Simulation summary

## CaCo6Sb4 in P-6m2, neutral Co vacancy (11-fold site), 33-atom supercell
r²SCAN results
average outward displacement of the defect's nearest neighbors: -0.005 Å
maximum displacement of a host atom from its unrelaxed position: 0.134 Å

## Cs2AsTe3 in P2_1/c, neutral As vacancy, 24-atom supercell
r²SCAN results
average outward displacement of the defect's nearest neighbors: -0.312 Å
maximum displacement of a host atom from its unrelaxed position: 1.171 Å

## Cs2NbOCl5 in I4mm, neutral Cl vacancy (site 2 of 2), 36-atom supercell
r²SCAN results
average outward displacement of the defect's nearest neighbors: 0.006 Å
maximum displacement of a host atom from its unrelaxed position: 1.287 Å

## PtCu6 in R-3m, neutral Pt-on-Cu antisite (site 2 of 3), 28-atom supercell
r²SCAN results
average outward displacement of the defect's nearest neighbors: 0.036 Å
maximum displacement of a host atom from its unrelaxed position: 0.137 Å

## IrPt2S6 in C2/m, neutral S vacancy (next to 3 Pt), 27-atom supercell
r2SCAN+D3(BJ) results
average outward displacement of the defect's nearest neighbors: -0.007 Å
maximum displacement of a host atom from its unrelaxed position: 0.057 Å

## Mg2Cd3S5 in Imm2, neutral Cd vacancy (site 1 of 2), 30-atom supercell
r²SCAN results
average outward displacement of the defect's nearest neighbors: -0.051 Å
maximum displacement of a host atom from its unrelaxed position: 0.071 Å

## Ni5Sn in R32, neutral Sn-on-Ni antisite (next to 10 Ni and 2 Sn), 24-atom supercell
r²SCAN results
average outward displacement of the defect's nearest neighbors: 0.064 Å
maximum displacement of a host atom from its unrelaxed position: 0.202 Å

## Mo2ZnO4 in P-1, neutral Mo vacancy (site 2 of 2), 42-atom cell
r²SCAN results
average outward displacement of the defect's nearest neighbors: 0.057 Å
maximum displacement of a host atom from its unrelaxed position: 0.846 Å